Au₂CdPbS₃Te [Cm, No. 8], at the lattice parameters of Ag₂CdPbS₃Te
functional: HSE06 hybrid DFT
remark: doubtful: a control may not isolate what it is meant to, or may not be quite as described
density of states N(E) averaged over approximately E_F ± 0.2 eV: 0.292 states/eV per atom

IrSn₂ [Fm-3m, No. 225]
functional: vdW-DF-C09
density of states N(E) averaged over approximately E_F ± 0.2 eV: 0.464 states/eV per atom
average Fermi velocity: 7.217 10⁵ m/s
G_VRH: 34.73 GPa
Young's modulus E in the Hill approximation: 95.74 GPa
elastic constant C11: 188.8 GPa
elastic constant C12: 102.5 GPa